## Er3Ga8Rh3 (Immm)
r2SCAN results
lowest principal value of ρe-ph at 300 K from r2SCAN with any correction for spin-orbit interaction: 47.61 μΩ cm

## DyGaNi2 (Pmma)
r2SCAN results
lowest principal value of ρe-ph at 300 K from r2SCAN with any correction for spin-orbit interaction: 12.82 μΩ cm

## COZr2 (C2/c)
r2SCAN results
lowest principal value of ρe-ph at 300 K from r2SCAN with any correction for spin-orbit interaction: 16.52 μΩ cm

## CGaTi2 MAX phase (P63/mmc)
r2SCAN results
lowest principal value of ρe-ph at 300 K from r2SCAN with any correction for spin-orbit interaction: 10.80 μΩ cm

## S5Sc5Se (C2/m)
r2SCAN results
lowest principal value of ρe-ph at 300 K from r2SCAN with any correction for spin-orbit interaction: 26.04 μΩ cm
phonon-limited mass resistivity at 300 K: 114.7 μΩ cm g/cm³

## Ni2B (I4/mcm)
r2SCAN results
lowest principal value of ρe-ph at 300 K from r2SCAN with any correction for spin-orbit interaction: 6.14 μΩ cm

## AlGe3Ni2 (C2221)
r2SCAN results
lowest principal value of ρe-ph at 300 K from r2SCAN with any correction for spin-orbit interaction: 9.89 μΩ cm

## CaLaZn10 (Pmmm)
r2SCAN results
lowest principal value of ρe-ph at 300 K from r2SCAN with any correction for spin-orbit interaction: 13.62 μΩ cm

## Ag6Zn7 (R-3m)
r2SCAN results
lowest principal value of ρe-ph at 300 K from r2SCAN with any correction for spin-orbit interaction: 12.30 μΩ cm

## MoTi (Cmmm)
r2SCAN results
lowest principal value of ρe-ph at 300 K from r2SCAN with any correction for spin-orbit interaction: 18.57 μΩ cm

## Mo7Zr (Im-3m)
r2SCAN results
lowest principal value of ρe-ph at 300 K from r2SCAN with any correction for spin-orbit interaction: 6.19 μΩ cm

## C2NbZr (R-3m)
r2SCAN results
lowest principal value of ρe-ph at 300 K from r2SCAN with any correction for spin-orbit interaction: 20.34 μΩ cm